Simulation summary

Compound, Symmetry, Case, Functional, Remark, Result
ZrCo₆Ge₆, No. 191, -, r2SCAN, -, electronic density of states near the Fermi level (within about 0.4 eV) 0.626 states/eV per atom
Au₃AsS₃, No. 161, -, SevenNet-0 (machine-learned potential), -, formation energy -0.05 eV per atom
Li₃PS₄, No. 121, -2% uniaxial strain along [110], PBEsol, doubtful, m_e* 1.03 mₑ
Si₂CGe, No. 8, +2.4% uniaxial strain along [100], r2SCAN, -, electronic density of states near the Fermi level (within about 0.4 eV) 0.159 states/eV per atom